formula & space group & case & theory & remark & result \\
\hline
nickel metasilicate & R3c, #161 & - & hybrid DFT (HSE06) & - & wavenumber of the lowest-lying optical phonon at the Brillouin zone centre (negative if imaginary) 234.7 cm-1 \\
MgAlB4 (magnesium aluminum boride) & P6/mmm, #191 & 1:1 superlattice & DFT (r2SCAN) & - & room-temperature resistivity 3.7 μΩ·cm \\
F2HTl & R-3m, #166 & - & HSE06+BSE & - & binding energy of the lowest zero-momentum exciton 1.004 eV; n_BSE(589 nm) 1.780 \\
boron(III) bromide & P6_3/m, #176 & at a pressure of 3 GPa & PET-OMAD-S+D3(BJ) (machine-learned potential) & - & wavenumber of the lowest-lying optical phonon at the Brillouin zone centre (negative if imaginary) 46.45 cm-1 \\
AsSiTa & P4/nmm, #129 & - & DFT (PBEsol) & doubtful: the k-mesh, or the interpolation on it, may be too coarse & Drude plasma energy ħω_p averaged over directions 2.625 eV; intraband plasma energy for polarisation parallel to the basal plane 2.372 eV; free-carrier plasma energy in the c direction 3.068 eV; ⟨ρλ⟩ (orientational average) 34.32 10⁻¹⁶ Ω m²; ρλ figure of merit for basal-plane transport 37.71 10⁻¹⁶ Ω m²; ρ_0λ along c 29.09 10⁻¹⁶ Ω m² \\
Ti-Cu-Al compound TiCu2Al3 & Pm, #6 & - & PET-MAD-S 1.6 (machine-learned potential) & - & shear modulus (VRH average) 48.86 GPa; VRH-averaged elastic modulus E 127.4 GPa; Voigt-Reuss-Hill Poisson ratio ν_VRH 0.303; polycrystalline P-wave velocity 5.896 km s⁻¹; polycrystalline transverse sound velocity 3.133 km s⁻¹; Debye temperature Θ_D from the average sound velocity 430.1 K \\
Hg6ZnS2Se5 & R3m & +2.25% shear strain between [0001] and [1-100] & DFT (PBEsol) & - & calculated electronic band gap 0.00 eV \\
ordered Cd0.5Zn0.5Te & R3m, #160 & - & DFT (PBEsol) & - & heat of formation -0.37 eV/atom \\
Ir-Ru compound Ir5Ru & P4/mmm, #123 & - & SevenNet-l3i5 (machine-learned potential) & - & heat of formation -0.02 eV/atom \\
Ir-In-Al compound Ir3InAl2 & P4/mmm, #123 & - & PET-OMat-S (machine-learned potential) & - & incompressibility 199 GPa \\
monobromosilane & Cmc2_1, #36 & at a pressure of 2 GPa & evGW@r²SCAN & - & calculated electronic band gap 7.98 eV \\
B4NP3 & Imm2, #44 & ε_biax = +2% in the (010) plane & hybrid DFT (HSE06) & - & calculated electronic band gap 0.89 eV \\
Nb4B2SnSb & P-6m2 & - & rSCAN & - & DOS within ~0.2 eV of E_F 0.308 states/eV per atom \\
Cu4SSeTe2 & P3m1, #156 & ε_biax = +1% in the (10-10) plane & DFT (r2SCAN) & - & V/N 21.6 Å³/atom \\
O6SiSn2Ti & R3, #146 & fixed Sn2HfSiO6 cell & r²SCAN+rVV10 & - & mean nearest-neighbour distance 1.896 angstrom; mean distance d_avg of the 6 nearest atoms from the Ti site 1.973 angstrom \\
SSe7Sn2W2 & P3m1, #156 & - & TASK & - & DOS within ~0.4 eV of E_F 0.125 states/eV per atom \\